h-boron nitride, Al–N defect pair (Al_B–N_B), at the measured lattice, charge +2, atom: Al with 4 N at 1.74 to 1.99 Å, part of the defect by DFT (r2SCAN) => Bader charge of Al (ground state) 2.41 e
bare (10-10) face of AlN, surface Al atom (bonded to 3 N, and to Cl of the adsorbate; 0.1 Å below the adsorbate-free surface's top heavy atom; one of 3 alike) beside reacted Si2Cl6 (split into Cl4Si2 (on Al and N) and 2 × Cl (on Al)), surface concentration Γ = 1.08 nm⁻² by r²SCAN on r²SCAN+rVV10 geometries (remark: other products may be lower) => Bader charge of Al (ground state) 2.38 e, Bader charge of Al (with the core hole, counting its charge) 2.60 e, range of the initial-state Al 2p3/2 shifts over the like atoms (highest less lowest) 0.56 eV